Calculations on Ta₅W₄Mo [P4/mmm, no. 123] with r²SCAN yield a reflectance (450 nm) of 49 %, a reflectance (550 nm) of 48 %, a reflectance (633 nm) of 54 % and a reflectance (650 nm) of 56 %. Calculations on MgZn2Ga2 [I4/mmm] with r²SCAN yield a plasma frequency of 7.36 eV, a rms Fermi velocity of 12.4 ×10⁵ m/s, a resistivity times mean free path of 11.9 ×10⁻¹⁶ Ω m², a lowest plasma frequency of 5.43 eV, a highest plasma frequency of 8.15 eV and a resistivity times mean free path along best axis of 9.83 ×10⁻¹⁶ Ω m². With r²SCAN, we obtain for Sr2Ir2Al [C2/c] a quadrupole coupling size (Al) of 10.9 MHz and a highest NQR line (Al) of 3.01 MHz. With r²SCAN, we obtain for SrZn(SeO₄)₂ [R3̄, no. 148] a distance to the next valence band of 0.00 eV. Calculations on Mn₂FeIr₉ [P4/mmm, no. 123] with r²SCAN yield a sizes of spin moments (with spin-orbit coupling, Mn) of 3.43 μB and a sizes of spin moments (with spin-orbit coupling, Fe) of 3.18 μB. With r²SCAN, we obtain for SrLaZn₄ [Pmmm, no. 47] a reflectance (450 nm) of 59 %, a reflectance (550 nm) of 62 %, a reflectance (633 nm) of 67 % and a reflectance (650 nm) of 69 %. Calculations on MgGa2Al [Pnma] with r²SCAN yield a unscreened plasma energy of free electrons of 5.37 eV, a least unscreened plasma energy over polarisations of 3.59 eV, a lowest plasmon of 14.07 eV, a plasmonic quality −ε1/ε2 at 633 nm of 0.65, a sunlight absorbed by an opaque piece of 22 % and a daylight through a 10 nm film of 8 %. With r²SCAN shifted to the HSE06 gap, we obtain for TlGd(PO₄)₂ [I4̄m2, no. 119] a refractive index at 589 nm (across c) of 1.87 and a refractive index at 589 nm (along c) of 1.92. Calculations on Y2NiIr4Ga3 [P-4m2] with r²SCAN yield a resistivity times mean free path along worst axis of 39.8 ×10⁻¹⁶ Ω m² and a spin polarisation of current of 13 %. Calculations on La₆AgTe₅ [C2/m, no. 12] with r²SCAN+rVV10 yield an electrons per atom (filled shells, Te 5s) of 1.6, a band centre from the Fermi level (filled shells, Te 5s) of -12.12 eV, an electrons per atom (filled shells, Te 5p) of 4.3 and a band centre from the Fermi level (filled shells, Te 5p) of -3.87 eV. With r²SCAN, we obtain for Ca₃Ni₂ [Cmmm, no. 65] an elastic constant (C44) of 27.9 GPa, an elastic constant (C55) of 21.2 GPa and an elastic constant (C66) of 23.6 GPa. Calculations on NaAgPbBr₄ [Imma, no. 74] with r²SCAN+rVV10 yield an energy above hull of 42 meV/atom, a cohesive energy of 2.95 eV/atom, a density of 4.99 g/cm³ and a formation energy with spin-orbit coupling of -1.006 eV/atom. Calculations on RbNaZn₂Sb₂ [P3̄m1, no. 164] with r²SCAN+rVV10 yield an energy of formation of -0.4 eV/atom. Calculations on NiZn₇ [Fm3̄m, no. 225] with r²SCAN yield a states at the Fermi level of 0.21 per eV per atom. Calculations on Sr₂PdAmO₆ [P2₁/c, no. 14] with r²SCAN yield a states at the Fermi level of 0.037 per eV per atom. Calculations on ZnAsF₅ [C2/c, no. 15] with r²SCAN yield an electron density of states mass of 12 m_e, an effective density of conduction states at 300 K of 1.1e+21 per cm³, a distance to the next conduction band of 0.00 eV, a hole mass of 2.8 m_e, a hole density of states mass of 7.3 m_e and an effective density of valence states at 300 K of 5e+20 per cm³.